compound & symmetry & theory & Sommerfeld coefficient γ [mJ/(mol K²)] \\
\hline
calcium rhodium boride CaRh3B2 & P6/mmm & PBEsol with the coupling to phonons & 2.84 \\
intermetallic Rh2Pd2Be3Al & P4/mmm & PBEsol with the coupling to phonons & 3.31 \\
LaPd2SiP & I4mm & PBEsol with the coupling to phonons & 6.29 \\
thorium iridium silicide ThIrSi & P6_3/mmc & PBEsol with the coupling to phonons & 14.19 \\
intermetallic BaZn & Pm-3m & PBEsol with the coupling to phonons & 5.08 \\
intermetallic ThMg2 & P6_3/mmc & PBEsol with the coupling to phonons & 12.59 \\
intermetallic MgCd & Pmma & PBEsol with the coupling to phonons & 1.77 \\
intermetallic LaGaAl & P-6m2 & PBEsol with the coupling to phonons & 5.72 \\
B2 thorium monotelluride & - & PBEsol with the coupling to phonons & 2.41 \\
aluminum hafnium nitride AlHf3N2 & P6_3/mmc & PBEsol with the coupling to phonons & 6.72 \\
intermetallic HfTiZn & I4mm & PBEsol with the coupling to phonons & 10.46 \\
theta-Ga2Cu & P4/mmm & PBEsol with the coupling to phonons & 2.41 \\